Computed values

BeB$_{2}$C$_{2}$ in No. 59 | HSE | theoretical VBM–CBM gap: 1.10 eV
Al2SnTe in I-42d | GW (G0W0@r2SCAN) | theoretical VBM–CBM gap: 1.82 eV
ScAlSe3 in Ama2 | HSE | theoretical VBM–CBM gap: 2.39 eV
Rb$_{2}$KAlO$_{3}$ in No. 12 | HSE | theoretical VBM–CBM gap: 4.37 eV
Tl$_{4}$SeI$_{2}$ in No. 55 | HSE | theoretical VBM–CBM gap: 1.36 eV
Ru$_{2}$FeSn in No. 225 | r²SCAN | theoretical VBM–CBM gap: 0.00 eV
BaScO$_{3}$ in No. 221 | r²SCAN | theoretical VBM–CBM gap: 0.00 eV
Bi4Mn3ScO12 in C2 | HSE | theoretical VBM–CBM gap: 2.58 eV
K$_{5}$AgI$_{4}$ in No. 139 | HSE | theoretical VBM–CBM gap: 2.06 eV
RuCeB2 in Pnma | r²SCAN | theoretical VBM–CBM gap: 0.00 eV
HgCd$_{2}$Te$_{3}$ in No. 9 | HSE | theoretical VBM–CBM gap: 1.01 eV
Ba$_{2}$CuOsO$_{6}$ in No. 139 | r²SCAN | theoretical VBM–CBM gap: 0.00 eV